Silicon substituting for gallium (Si_{Ga}) in IGZO [R3m, no. 160] (ordered approximant, net defect charge +1 e, 1×10²⁶ defects/m³, e-ph scattering omitted) was studied in HSE06 (partly with r2SCAN force constants) + T-matrix and Boltzmann transport (remark: the same calculation in r2SCAN missed its lab check on dopants that give free carriers; the defect's scattering is probably a little low; the real, disordered material conducts heat much less well), where its mode-averaged phonon-defect scattering rate at ν = 0.5 THz equals 0.0047 ns⁻¹, its mode-averaged phonon-defect scattering rate at ν = 1 THz equals 0.067 ns⁻¹, its mode-averaged phonon-defect scattering rate at ν = 1.5 THz equals 0.34 ns⁻¹, its mode-averaged phonon-defect scattering rate at ν = 2 THz equals 1.2 ns⁻¹, its mode-averaged phonon-defect scattering rate at ν = 3 THz equals 26 ns⁻¹ and its mode-averaged phonon-defect scattering rate at ν = 4 THz equals 11 ns⁻¹.